Relaxed structures from a DFT study of an O vacancy holding one H in amorphous In-Ta oxide (In:Ta = 5:1)

They can include metastable forms and reference structures, such as a clean host or a free molecule. Learned potentials proposed many of the starting structures, and made any amorphous part.

A periodic cell (In50O100Ta10), relaxed in r2SCAN:
160
Lattice="12.7856 0 0 0 12.7856 0 0 0 12.7856" pbc="T T T"
In 7.511 3.2 0.006
O 10.948 8.681 0.174
Ta 4.16 8.841 0.155
O 12.46 6.5 0.428
In 0.302 8.639 0.374
O 2.98 10.362 0.502
O 9.106 1.869 0.642
Ta 10.504 6.58 0.641
O 10.152 4.785 0.718
In 9.226 9.685 0.651
In 11.064 2.963 0.838
O 1.66 12.594 0.795
O 12.358 1.403 0.946
Ta 4.868 5.791 0.965
O 10.009 11.704 1.091
In 12.1 12.176 1.088
O 2.915 2.518 1.179
O 5.54 9.565 1.22
O 6.673 6.444 1.353
In 4.853 1.834 1.491
O 4.017 7.381 1.491
O 9.206 7.601 1.763
O 1.351 4.956 1.915
O 4.591 12.518 1.875
O 6.753 2.982 1.997
In 6.44 11.513 1.992
Ta 2.748 11.618 2.103
O 0.592 8.138 2.377
In 7.042 8.201 2.389
O 8.039 10.165 2.378
O 4.506 4.797 2.515
O 11.273 6.405 2.647
In 8.586 2.27 2.854
O 10.453 3.133 2.859
Ta 0.445 6.267 2.889
O 1.309 10.615 2.869
In 2.55 3.458 3.038
O 7.986 0.287 3.19
O 3.805 10.205 3.216
In 9.585 11.625 3.225
O 11.8 11.988 3.157
O 2.406 0.256 3.322
O 4.415 2.321 3.47
O 0.673 2.697 3.557
O 2.211 6.77 3.719
In 2.201 8.836 3.717
In 10.066 7.654 3.763
In 5.832 3.859 3.961
O 10.413 9.734 4.006
In 0.369 0.741 4.059
O 5.792 8.398 4.085
O 6.007 11.531 4.187
O 8.073 7.378 4.323
In 11.662 3.422 4.534
In 12.426 10.425 4.528
In 4.048 0.578 4.638
O 7.666 3.148 4.564
O 0.024 5.529 4.585
O 11.204 1.246 4.789
Ta 4.902 10.097 4.865
O 3.017 4.134 5.023
O 5.612 5.848 5.061
In 3.554 6.159 5.151
O 0.716 8.797 5.236
O 9.053 11.734 5.316
In 7.327 0.233 5.385
O 0.738 12.007 5.448
O 3.599 8.592 5.451
O 5.621 1.422 5.638
O 10.875 7.64 5.708
O 3.798 11.429 5.75
Ta 6.741 7.438 5.753
O 2.458 1.144 5.909
O 10.275 4.241 5.971
In 9.533 9.834 6.1
In 0.183 6.986 6.22
O 6.26 9.458 6.172
O 12.733 2.893 6.288
In 10.632 0.16 6.362
In 8.401 3.405 6.512
O 11.362 10.806 6.503
In 1.963 3.136 6.562
O 7.782 5.699 6.561
O 8.772 1.291 6.725
In 9.782 6.247 6.825
O 2.307 6.487 6.815
O 8.423 8.206 6.806
Ta 1.963 12.356 6.967
In 2.758 8.656 7.36
O 5.774 7.133 7.535
O 1.748 10.5 7.451
O 6.606 12.627 7.502
O 6.653 3.318 7.643
O 11.824 5.9 7.604
In 5.281 1.728 7.698
In 11.616 3.791 7.749
O 3.42 2.752 7.986
In 6.424 10.554 7.991
O 8.561 10.707 8.028
O 0.705 0.31 8.117
In 12.537 10.112 8.107
O 0.585 8.156 8.209
In 6.394 5.239 8.261
O 4.525 9.642 8.316
O 3.463 12.664 8.274
O 1.123 4.182 8.364
O 10.598 0.237 8.453
O 9.502 4.055 8.506
In 8.447 0.119 8.603
In 2.697 5.46 8.758
O 9.673 6.783 8.937
In 8.844 8.692 8.896
O 3.204 7.519 9.142
O 10.856 9.128 9.106
O 11.997 2.439 9.404
In 11.797 7.082 9.405
O 4.636 5.171 9.498
In 5.168 7.875 9.647
In 2.897 1.413 9.678
O 6.986 8.91 9.678
In 3.933 11.063 9.716
Ta 12.035 0.512 9.778
O 5.078 1.956 9.832
O 12.334 11.334 9.783
O 6.068 11.515 9.94
O 7.5 5.828 9.988
Ta 9.367 5.047 10.129
In 0.388 3.932 10.344
O 11.325 5.176 10.317
O 2.1 10.205 10.255
In 1.745 8.155 10.426
O 7.993 0.729 10.518
O 1.383 5.897 10.515
O 0.984 0.713 10.872
O 2.486 3.009 10.958
O 12.56 8.313 10.979
In 11.23 10.032 11.045
In 5.905 0.483 11.096
In 4.567 3.739 11.097
O 3.634 12.647 11.12
O 4.72 9.582 11.231
O 10.996 0.382 11.302
O 8.799 3.742 11.287
In 6.904 10.239 11.405
O 9.237 10.675 11.43
In 1.761 11.603 11.708
O 9.4 6.559 11.787
O 5.133 7.263 11.915
In 7.248 6.696 11.989
In 9.075 0.034 12.201
O 6.113 4.764 12.342
O 5.677 2.11 12.397
O 0.194 3.706 12.413
O 2.234 7.925 12.48
O 3.542 5.021 12.576
In 1.514 5.523 12.616
O 7.607 8.695 12.569
O 12.743 10.688 12.555
In 1.395 1.942 12.725
O 6.988 12.01 12.731

A periodic cell (HIn50O99Ta10, charge +1), relaxed in r2SCAN:
160
Lattice="12.7856 0 0 0 12.7856 0 0 0 12.7856" pbc="T T T"
Ta 4.173 8.824 0.148
O 10.96 8.674 0.17
In 0.323 8.628 0.373
O 12.48 6.486 0.45
O 2.978 10.341 0.515
O 9.112 1.858 0.621
Ta 10.512 6.568 0.635
In 9.224 9.678 0.648
O 10.158 4.779 0.698
In 11.06 2.947 0.821
O 1.66 12.579 0.807
O 12.354 1.382 0.935
Ta 4.879 5.781 0.958
O 10.023 11.697 1.073
In 12.12 12.148 1.079
O 2.917 2.505 1.168
O 5.549 9.556 1.209
O 6.677 6.447 1.345
In 4.858 1.825 1.474
O 4.018 7.368 1.482
O 9.207 7.6 1.742
O 1.37 4.952 1.895
O 4.591 12.508 1.863
O 6.758 2.976 1.982
In 6.451 11.525 1.99
Ta 2.761 11.606 2.121
O 0.589 8.137 2.382
In 7.034 8.201 2.389
O 8.037 10.164 2.372
O 4.514 4.791 2.51
O 11.264 6.401 2.637
In 8.59 2.261 2.836
O 10.446 3.143 2.833
Ta 0.438 6.255 2.857
O 1.312 10.61 2.889
In 2.559 3.454 3.023
O 11.808 11.98 3.143
O 7.968 0.278 3.158
O 3.812 10.197 3.22
In 9.587 11.638 3.207
O 2.41 0.247 3.328
O 4.423 2.309 3.453
O 0.687 2.699 3.58
O 2.185 6.766 3.737
In 10.064 7.673 3.741
In 2.2 8.83 3.726
In 5.841 3.844 3.947
In 0.362 0.736 4.026
O 10.405 9.752 4.002
O 5.787 8.408 4.091
O 5.972 11.564 4.2
O 8.073 7.386 4.315
In 11.654 3.424 4.508
In 12.422 10.43 4.522
In 4.067 0.572 4.628
O 7.669 3.12 4.557
O 0.018 5.498 4.553
O 11.183 1.255 4.724
Ta 4.897 10.102 4.879
O 3.013 4.117 5.011
O 5.615 5.848 5.054
In 3.555 6.138 5.142
O 0.727 8.827 5.268
O 9.055 11.773 5.296
In 7.325 0.262 5.377
O 3.599 8.588 5.457
O 0.703 12.037 5.47
O 5.616 1.448 5.64
Ta 6.737 7.441 5.743
O 10.904 7.649 5.667
O 3.762 11.426 5.757
O 2.477 1.137 5.907
O 10.274 4.277 5.94
In 9.501 9.877 6.083
In 0.203 6.974 6.167
O 6.273 9.476 6.169
In 10.65 0.2 6.33
O 12.694 2.84 6.303
In 1.944 3.114 6.529
In 8.41 3.424 6.495
O 11.34 10.831 6.502
O 7.789 5.702 6.555
O 8.787 1.308 6.71
In 9.783 6.289 6.778
O 2.301 6.449 6.807
O 8.439 8.218 6.79
Ta 1.975 12.354 6.955
In 2.757 8.649 7.36
O 5.785 7.143 7.524
O 1.737 10.509 7.461
O 6.622 12.646 7.495
O 11.835 5.936 7.567
In 5.278 1.759 7.69
O 6.684 3.321 7.657
In 11.616 3.857 7.698
O 3.401 2.797 7.978
In 12.523 10.035 8.029
In 6.441 10.575 7.992
O 8.59 10.732 8.027
O 0.74 0.358 8.147
In 6.383 5.244 8.25
O 0.616 8.134 8.207
O 4.527 9.646 8.303
O 3.471 12.674 8.263
O 10.675 0.414 8.427
O 1.055 4.132 8.36
O 9.595 3.983 8.519
In 8.474 0.162 8.577
In 2.684 5.416 8.738
O 9.68 6.756 8.909
In 8.85 8.679 8.878
O 3.21 7.495 9.126
O 10.869 9.093 9.094
In 11.814 7.05 9.392
H 12.079 2.475 9.473
O 4.628 5.153 9.482
In 5.166 7.891 9.632
In 2.902 1.414 9.663
O 6.994 8.921 9.654
In 3.927 11.064 9.697
O 12.295 11.272 9.741
Ta 12.102 0.353 9.762
O 5.07 1.956 9.818
O 6.06 11.515 9.933
O 7.513 5.808 9.97
Ta 9.37 5.036 10.116
O 2.087 10.209 10.246
In 0.369 3.891 10.338
O 11.34 5.142 10.299
In 1.757 8.147 10.408
O 8.009 0.724 10.499
O 1.379 5.858 10.487
O 0.974 0.704 10.864
O 2.469 2.998 10.947
O 12.57 8.264 10.975
In 5.919 0.486 11.077
In 4.569 3.737 11.088
In 11.221 9.941 11.059
O 3.632 12.647 11.111
O 11.001 0.419 11.231
O 4.711 9.58 11.22
O 8.808 3.733 11.273
In 6.902 10.238 11.394
O 9.264 10.671 11.419
In 1.826 11.572 11.749
O 9.423 6.545 11.76
O 5.144 7.261 11.906
In 7.26 6.689 11.979
In 9.087 0.025 12.183
O 6.126 4.764 12.332
O 5.681 2.108 12.379
O 0.181 3.684 12.4
O 2.24 7.908 12.46
O 7.622 8.69 12.536
O 12.753 10.675 12.518
O 3.554 5.008 12.565
In 1.526 5.511 12.592
In 1.393 1.927 12.728
O 6.999 12.006 12.716
In 7.516 3.194 12.779

A periodic cell (HIn50O99Ta10, charge +1), relaxed in HSE06:
160
Lattice="12.7856 0 0 0 12.7856 0 0 0 12.7856" pbc="T T T"
Ta 4.177 8.83 0.131
O 10.968 8.656 0.184
In 0.333 8.638 0.377
O 12.528 6.505 0.493
O 3.049 10.396 0.509
O 9.083 1.85 0.62
In 9.228 9.662 0.639
O 10.29 4.776 0.718
Ta 10.538 6.575 0.656
O 12.332 1.364 0.837
O 1.666 12.588 0.804
In 11.025 2.895 0.866
Ta 4.877 5.791 0.919
O 10.041 11.685 1.08
In 12.14 12.141 1.123
O 2.898 2.504 1.179
O 5.564 9.536 1.209
O 6.67 6.466 1.323
O 4.022 7.373 1.444
In 4.833 1.831 1.489
O 9.204 7.58 1.744
O 1.381 4.96 1.916
O 4.613 12.524 1.885
O 6.74 2.966 1.963
In 6.427 11.476 1.963
Ta 2.773 11.609 2.118
O 8.041 10.15 2.345
O 0.615 8.163 2.373
In 7.025 8.19 2.409
O 4.533 4.817 2.477
O 11.276 6.458 2.638
In 8.541 2.263 2.845
Ta 0.453 6.287 2.845
O 10.422 3.073 2.872
O 1.317 10.628 2.855
In 2.521 3.443 3.032
O 7.996 0.285 3.193
O 3.803 10.207 3.228
In 9.573 11.619 3.195
O 11.794 11.991 3.171
O 2.429 0.254 3.32
O 4.408 2.35 3.468
O 0.657 2.665 3.549
O 2.193 6.796 3.726
In 2.185 8.858 3.745
In 10.04 7.664 3.754
In 5.829 3.897 3.9
O 10.385 9.739 4.014
In 0.415 0.718 4.105
O 5.787 8.408 4.107
O 6.036 11.488 4.179
O 8.053 7.387 4.318
O 7.638 3.196 4.529
In 11.661 3.402 4.523
O 0.015 5.528 4.526
In 12.392 10.42 4.521
In 4.019 0.625 4.658
O 11.288 1.253 4.834
Ta 4.901 10.11 4.879
O 2.967 4.133 5.012
O 5.579 5.872 5.073
In 3.523 6.141 5.14
O 0.68 8.805 5.237
O 9.059 11.759 5.292
In 7.315 0.209 5.369
O 0.745 11.948 5.446
O 3.577 8.626 5.459
O 5.625 1.393 5.635
O 10.879 7.607 5.669
O 3.799 11.458 5.741
Ta 6.725 7.444 5.754
O 2.376 1.127 5.883
O 10.255 4.255 5.954
In 9.491 9.877 6.08
In 0.182 6.963 6.16
O 6.247 9.462 6.191
In 10.612 0.174 6.342
O 12.729 2.968 6.316
In 8.39 3.417 6.461
O 11.326 10.813 6.507
In 1.97 3.123 6.566
O 7.779 5.724 6.556
O 8.757 1.301 6.687
In 9.773 6.27 6.793
O 2.301 6.492 6.811
O 8.436 8.233 6.782
Ta 1.955 12.327 6.964
In 2.758 8.657 7.362
O 1.711 10.483 7.458
O 6.628 12.645 7.512
O 6.692 3.346 7.64
O 11.838 5.925 7.576
O 5.793 7.143 7.552
In 5.339 1.76 7.686
In 11.586 3.858 7.714
O 3.435 2.663 7.94
In 12.502 10.025 8.032
In 6.44 10.579 7.998
O 8.582 10.739 8.02
O 0.674 0.312 8.094
O 0.592 8.133 8.218
In 6.393 5.254 8.267
O 4.525 9.662 8.31
O 3.408 12.617 8.277
O 10.649 0.414 8.421
O 1.152 4.152 8.385
O 9.591 3.996 8.546
In 8.473 0.16 8.583
In 2.684 5.496 8.765
O 9.676 6.758 8.915
In 8.852 8.681 8.858
O 3.213 7.535 9.146
O 10.856 9.092 9.114
H 12.089 2.516 9.399
O 4.611 5.103 9.448
In 11.805 7.058 9.389
In 5.175 7.939 9.622
O 7.007 8.943 9.634
Ta 12.094 0.34 9.745
In 2.951 1.399 9.659
In 3.927 11.058 9.715
O 12.273 11.266 9.737
O 5.109 1.94 9.812
O 6.053 11.514 9.94
O 7.523 5.807 9.983
Ta 9.378 5.041 10.141
In 0.392 3.912 10.315
O 11.351 5.152 10.291
O 2.089 10.224 10.267
In 1.746 8.171 10.419
O 8.012 0.694 10.506
O 1.391 5.883 10.516
O 0.964 0.699 10.825
O 2.507 2.959 10.947
O 12.564 8.265 10.98
In 5.929 0.478 11.082
In 4.562 3.729 11.077
In 11.232 9.941 11.07
O 3.634 12.646 11.104
O 10.977 0.432 11.183
O 4.734 9.578 11.213
O 8.803 3.749 11.299
In 6.92 10.245 11.381
O 9.293 10.674 11.44
O 9.427 6.511 11.798
In 1.826 11.587 11.755
O 5.154 7.266 11.885
In 7.268 6.693 11.982
In 9.102 0.012 12.187
O 6.113 4.753 12.322
O 5.66 2.088 12.386
O 0.231 3.683 12.36
O 3.542 5.021 12.545
O 2.263 8.007 12.452
O 7.649 8.691 12.485
O 12.755 10.681 12.536
In 1.51 5.457 12.605
In 1.399 1.924 12.705
O 7.008 11.987 12.713
In 7.484 3.166 12.759

A periodic cell (In50O100Ta10), relaxed in HSE06:
160
Lattice="12.7856 0 0 0 12.7856 0 0 0 12.7856" pbc="T T T"
Ta 4.161 8.839 0.136
O 10.957 8.658 0.2
In 0.312 8.649 0.374
O 12.513 6.515 0.481
O 3.047 10.405 0.502
O 9.078 1.861 0.641
In 9.232 9.669 0.643
O 10.285 4.781 0.736
Ta 10.53 6.585 0.666
O 1.666 12.599 0.794
O 12.335 1.377 0.856
In 11.029 2.906 0.877
Ta 4.867 5.795 0.924
O 10.031 11.692 1.1
In 12.127 12.159 1.148
O 2.898 2.512 1.189
O 5.553 9.533 1.22
O 6.664 6.461 1.328
O 4.018 7.378 1.449
In 4.832 1.837 1.504
O 9.197 7.577 1.767
O 1.366 4.965 1.934
O 4.61 12.53 1.884
O 6.737 2.973 1.976
In 6.404 11.452 1.958
Ta 2.761 11.62 2.1
O 8.041 10.153 2.349
O 0.619 8.168 2.365
In 7.036 8.185 2.409
O 4.526 4.818 2.481
O 11.282 6.463 2.649
O 1.31 10.636 2.835
In 8.539 2.279 2.863
O 10.43 3.066 2.893
Ta 0.459 6.302 2.868
In 2.515 3.448 3.043
O 8.021 0.304 3.236
O 3.796 10.215 3.225
In 9.565 11.608 3.215
O 11.781 11.998 3.197
O 2.432 0.259 3.319
O 4.403 2.355 3.483
O 0.651 2.661 3.534
O 2.218 6.805 3.707
In 2.183 8.868 3.736
In 10.042 7.648 3.777
In 5.816 3.909 3.92
O 10.387 9.723 4.021
In 0.433 0.725 4.144
O 5.795 8.402 4.102
O 6.058 11.468 4.162
O 8.053 7.376 4.327
O 7.633 3.222 4.539
In 11.669 3.401 4.54
In 12.391 10.416 4.535
O 0.024 5.566 4.55
In 4.008 0.627 4.669
O 11.319 1.249 4.904
Ta 4.905 10.108 4.866
O 2.982 4.147 5.019
O 5.576 5.873 5.08
In 3.522 6.162 5.146
O 0.669 8.78 5.208
O 9.054 11.725 5.316
In 7.319 0.196 5.377
O 0.783 11.918 5.428
O 3.577 8.631 5.452
O 5.627 1.379 5.637
O 10.852 7.601 5.71
O 3.834 11.46 5.739
Ta 6.729 7.444 5.764
O 2.36 1.133 5.883
O 10.255 4.222 5.977
In 9.518 9.84 6.098
In 0.164 6.976 6.21
O 6.234 9.452 6.193
O 12.769 3.039 6.288
In 10.595 0.14 6.37
In 8.381 3.402 6.48
O 11.345 10.793 6.51
In 1.988 3.144 6.589
O 7.774 5.723 6.565
O 8.744 1.29 6.699
In 9.774 6.23 6.838
O 2.306 6.525 6.819
O 8.417 8.226 6.798
Ta 1.945 12.327 6.977
In 2.763 8.664 7.363
O 1.724 10.474 7.454
O 6.614 12.632 7.52
O 6.665 3.346 7.633
O 11.828 5.892 7.609
O 5.784 7.137 7.561
In 5.34 1.739 7.696
In 11.585 3.795 7.75
O 3.446 2.633 7.946
In 6.422 10.563 7.998
O 8.552 10.715 8.027
O 0.647 0.265 8.068
In 12.515 10.103 8.109
O 0.559 8.154 8.22
In 6.405 5.254 8.279
O 4.523 9.658 8.325
O 3.402 12.61 8.289
O 10.574 0.26 8.443
O 1.211 4.188 8.392
O 9.504 4.067 8.528
In 8.446 0.12 8.609
In 2.698 5.525 8.784
O 9.669 6.784 8.941
In 8.844 8.692 8.875
O 10.842 9.125 9.126
O 3.207 7.554 9.159
O 12.031 2.445 9.367
In 11.788 7.087 9.402
O 4.623 5.123 9.466
In 5.174 7.922 9.639
In 2.942 1.397 9.673
O 6.999 8.929 9.659
In 3.929 11.055 9.735
Ta 12.029 0.516 9.758
O 5.112 1.942 9.825
O 12.304 11.337 9.77
O 6.059 11.512 9.946
O 7.513 5.827 10.001
Ta 9.375 5.051 10.151
In 0.404 3.936 10.32
O 11.335 5.184 10.31
O 2.098 10.218 10.277
In 1.73 8.174 10.432
O 7.991 0.698 10.527
O 1.389 5.915 10.537
O 0.977 0.699 10.846
O 2.522 2.968 10.957
O 12.55 8.314 10.986
In 11.242 10.038 11.049
In 5.911 0.474 11.1
In 4.561 3.731 11.085
O 3.639 12.645 11.114
O 10.961 0.416 11.242
O 4.739 9.58 11.224
O 8.796 3.757 11.31
In 6.922 10.244 11.39
O 9.271 10.679 11.452
In 1.758 11.618 11.714
O 9.407 6.523 11.825
O 5.145 7.264 11.89
In 7.258 6.701 11.992
In 9.09 0.021 12.205
O 6.101 4.75 12.33
O 5.659 2.088 12.403
O 0.24 3.697 12.376
O 2.256 8.015 12.465
O 7.636 8.698 12.518
O 3.53 5.03 12.554
In 1.498 5.467 12.623
O 12.741 10.696 12.57
In 1.4 1.933 12.706
O 6.996 11.987 12.727
In 7.481 3.171 12.77

A periodic cell (HIn50O99Ta10, charge -1), relaxed in r2SCAN:
160
Lattice="12.7856 0 0 0 12.7856 0 0 0 12.7856" pbc="T T T"
O 7.507 8.778 0.003
Ta 3.989 8.805 0.108
In 7.46 3.341 0.231
In 0.269 8.654 0.294
O 10.922 8.543 0.35
In 9.276 9.81 0.488
O 2.681 10.242 0.52
O 1.686 12.618 0.54
O 12.539 6.498 0.582
O 9.171 2.128 0.766
Ta 10.43 6.627 0.797
O 10.346 4.781 0.942
Ta 4.749 5.787 0.975
O 12.468 1.331 1.12
O 3.001 2.512 1.056
In 11.221 2.955 1.105
O 5.277 9.665 1.123
In 12.181 12.097 1.23
O 10.245 11.455 1.343
In 4.873 1.703 1.383
O 6.538 6.489 1.411
O 3.898 7.385 1.484
O 4.391 12.438 1.719
In 6.245 11.413 1.845
O 1.415 4.984 1.869
O 9.087 7.433 1.934
Ta 2.563 11.637 2.024
O 6.69 2.83 2.113
In 7.117 8.244 2.347
O 0.788 8.285 2.302
O 7.96 10.261 2.275
O 4.527 4.718 2.484
O 0.7 11.011 2.57
Ta 0.49 6.398 2.695
O 11.312 6.715 2.652
In 2.686 3.539 2.831
In 8.628 2.351 2.941
O 2.302 0.293 3.214
O 10.643 2.926 3.154
O 8.05 0.399 3.349
O 4.332 2.123 3.329
O 3.329 10.375 3.327
In 9.418 11.539 3.278
O 5.592 8.888 3.594
O 2.185 6.772 3.779
O 1.042 2.866 3.928
In 10.018 7.656 3.944
In 2.086 8.841 3.89
O 11.409 12.463 3.91
O 10.362 9.72 4.091
O 5.771 11.679 4.073
In 5.674 3.505 4.162
In 0.541 0.86 4.279
O 12.712 5.666 4.346
O 7.965 7.78 4.431
In 4.106 0.421 4.483
In 12.322 10.529 4.468
O 7.691 3.376 4.561
In 11.886 3.692 4.648
Ta 4.943 10.016 4.841
O 3.658 4.143 4.896
In 3.628 6.227 5.148
O 5.661 6.32 5.08
O 0.57 8.845 5.314
In 7.275 0.284 5.36
O 8.944 11.696 5.406
O 0.909 11.899 5.43
O 3.608 8.607 5.482
O 5.563 1.551 5.567
O 2.49 1.127 5.747
O 12.027 1.788 5.747
O 10.93 7.447 5.818
O 3.794 11.487 5.779
In 10.672 0.245 5.972
Ta 6.947 7.315 6.046
In 2.236 3.147 6.077
O 6.264 9.448 6.124
O 10.398 4.239 6.151
O 0.542 4.228 6.285
In 0.244 6.679 6.253
In 9.547 9.877 6.288
O 11.39 10.864 6.428
O 8.832 1.375 6.546
In 8.428 3.499 6.531
O 7.949 5.759 6.479
O 2.371 6.291 6.833
Ta 2.212 12.221 6.837
O 8.544 8.251 7.096
In 9.88 6.258 7.172
O 6.499 3.434 7.417
O 6.643 12.646 7.405
In 2.844 8.504 7.454
O 1.906 10.46 7.468
In 5.209 1.719 7.696
In 11.931 3.641 7.652
In 12.643 9.839 7.728
O 5.897 7.066 7.76
O 3.276 2.984 7.887
O 11.869 5.82 7.859
In 6.45 10.562 8.015
O 3.636 0.098 8.096
O 10.738 0.22 8.139
O 0.971 0.396 8.09
O 0.753 8.017 8.136
O 8.567 10.768 8.115
O 4.542 9.674 8.32
In 8.587 0.114 8.365
In 6.209 5.109 8.513
O 9.042 4.355 8.561
H 11.195 2.518 8.799
In 2.468 5.026 8.88
O 10.981 9.201 8.862
O 0.84 3.57 9.047
O 3.291 7.313 9.142
In 8.948 8.866 9.245
O 9.722 6.899 9.278
Ta 12.165 0.135 9.412
In 2.459 1.586 9.403
O 12.752 11.166 9.471
O 4.458 4.941 9.618
In 11.892 6.879 9.639
In 3.902 11.198 9.636
In 5.156 7.936 9.704
O 6.942 9.008 9.727
O 5.238 1.949 9.773
O 6.007 11.618 9.91
O 7.305 5.975 10.128
O 2.225 10.026 10.193
O 8.287 0.863 10.256
Ta 9.133 5.138 10.253
In 1.75 8.044 10.32
O 1.136 5.966 10.376
O 11.064 5.057 10.544
O 0.455 1.222 10.632
In 12.232 3.28 10.645
In 11.301 10.194 10.792
O 10.999 12.485 10.842
O 3.004 12.709 10.757
In 6.325 0.607 10.971
O 12.511 8.374 10.953
O 2.649 2.808 11.062
O 9.254 10.035 11.123
In 4.573 3.559 11.199
O 4.639 9.65 11.236
O 8.547 3.648 11.264
In 9.857 1.666 11.4
In 6.733 10.254 11.466
In 1.682 11.372 11.62
O 5.054 7.299 11.908
O 9.198 6.443 12.016
In 7.125 6.798 12.132
O 5.81 2.077 12.372
O 6.023 4.765 12.44
In 1.412 5.423 12.438
O 2.163 7.851 12.382
O 12.64 10.687 12.436
O 0.239 3.632 12.541
O 3.455 5.051 12.548
In 1.486 1.862 12.631
O 6.779 11.991 12.643

A periodic cell (HIn50O99Ta10, charge -1), relaxed in HSE06:
160
Lattice="12.7856 0 0 0 12.7856 0 0 0 12.7856" pbc="T T T"
Ta 3.979 8.771 0.098
In 7.436 3.305 0.218
In 0.252 8.636 0.293
O 10.909 8.526 0.376
In 9.285 9.829 0.457
O 2.72 10.255 0.53
O 1.691 12.615 0.541
O 12.56 6.502 0.599
O 9.169 2.156 0.761
Ta 10.429 6.628 0.832
O 12.431 1.307 1.038
O 10.431 4.793 0.986
Ta 4.746 5.766 0.957
O 2.984 2.493 1.059
In 11.215 2.937 1.115
O 5.285 9.637 1.082
In 12.182 12.082 1.21
In 4.848 1.68 1.373
O 6.516 6.51 1.401
O 10.26 11.429 1.364
O 3.888 7.36 1.46
O 4.389 12.428 1.725
In 6.211 11.364 1.838
O 1.427 4.996 1.879
O 9.076 7.378 1.974
Ta 2.55 11.632 2.033
O 6.686 2.789 2.103
O 0.833 8.28 2.282
O 7.956 10.262 2.259
In 7.135 8.232 2.37
O 4.53 4.7 2.465
O 0.691 11.021 2.562
Ta 0.501 6.407 2.699
O 11.34 6.791 2.664
In 2.676 3.528 2.82
In 8.626 2.357 2.943
O 2.304 0.279 3.223
O 10.636 2.921 3.157
O 4.32 2.107 3.319
O 3.32 10.372 3.327
In 9.411 11.531 3.285
O 8.099 0.419 3.396
O 5.612 8.944 3.579
O 2.178 6.782 3.799
O 1.035 2.849 3.902
In 2.079 8.847 3.896
O 11.404 12.45 3.925
In 10.017 7.664 3.969
In 5.669 3.459 4.13
O 10.34 9.723 4.128
O 5.767 11.693 4.077
In 0.553 0.855 4.301
O 12.713 5.65 4.335
O 7.964 7.784 4.447
In 4.108 0.42 4.487
In 12.304 10.541 4.48
O 7.671 3.386 4.553
In 11.887 3.678 4.65
Ta 4.94 10.026 4.845
O 3.668 4.139 4.889
O 5.622 6.426 5.136
In 3.611 6.215 5.154
O 0.544 8.85 5.279
In 7.278 0.294 5.373
O 8.945 11.712 5.422
O 0.911 11.897 5.433
O 3.595 8.638 5.483
O 5.561 1.549 5.573
O 2.485 1.13 5.74
O 12.018 1.775 5.718
O 10.931 7.397 5.816
O 3.791 11.5 5.769
In 10.658 0.261 5.962
In 2.254 3.145 6.082
Ta 6.965 7.336 6.072
O 6.252 9.466 6.134
O 10.401 4.228 6.165
In 0.234 6.68 6.237
O 0.546 4.197 6.274
In 9.539 9.914 6.312
O 11.389 10.864 6.44
In 8.42 3.516 6.523
O 7.966 5.776 6.46
O 8.822 1.392 6.55
O 2.357 6.288 6.826
Ta 2.213 12.223 6.832
O 8.555 8.284 7.102
In 9.881 6.254 7.189
O 6.51 3.452 7.439
In 2.841 8.512 7.449
O 6.651 12.658 7.416
O 1.91 10.465 7.453
In 5.212 1.737 7.701
In 11.944 3.675 7.66
In 12.645 9.841 7.723
O 5.95 7.061 7.808
O 3.274 2.953 7.887
O 11.879 5.839 7.861
In 6.452 10.584 8.033
O 3.633 0.093 8.088
O 10.734 0.247 8.127
O 0.978 0.398 8.078
O 0.768 8.033 8.114
O 8.56 10.79 8.134
O 4.548 9.683 8.315
In 8.591 0.133 8.361
In 6.212 5.109 8.548
O 9.035 4.382 8.572
H 11.213 2.531 8.776
O 10.988 9.188 8.85
In 2.461 5.043 8.897
O 0.845 3.616 9.058
O 3.299 7.326 9.131
O 9.713 6.908 9.29
In 8.956 8.886 9.26
Ta 12.161 0.142 9.396
In 2.448 1.568 9.394
O 12.74 11.174 9.436
O 4.443 4.908 9.608
In 11.881 6.879 9.644
In 3.877 11.197 9.612
In 5.16 7.964 9.689
O 6.951 9.029 9.745
O 5.275 1.945 9.771
O 5.971 11.611 9.926
O 7.308 5.963 10.164
O 2.205 10.028 10.179
O 8.294 0.855 10.258
Ta 9.133 5.143 10.268
In 1.75 8.049 10.308
O 1.15 5.986 10.392
O 11.065 5.061 10.537
O 0.446 1.25 10.588
In 12.231 3.284 10.644
O 2.974 12.686 10.735
In 11.341 10.194 10.763
O 11.018 12.495 10.823
O 12.509 8.362 10.947
In 6.336 0.591 10.966
O 2.67 2.757 11.061
O 9.323 10.025 11.117
In 4.569 3.535 11.188
O 4.606 9.619 11.215
O 8.541 3.653 11.269
In 9.859 1.694 11.374
In 6.663 10.236 11.49
In 1.721 11.337 11.652
O 5.065 7.291 11.898
O 9.199 6.41 12.055
In 7.133 6.805 12.147
O 5.795 2.048 12.37
In 1.399 5.409 12.445
O 2.16 7.896 12.365
O 12.657 10.67 12.429
O 0.255 3.622 12.526
O 6.008 4.737 12.452
O 3.439 5.049 12.538
In 1.482 1.849 12.617
O 6.758 11.968 12.643
O 7.536 8.784 12.764
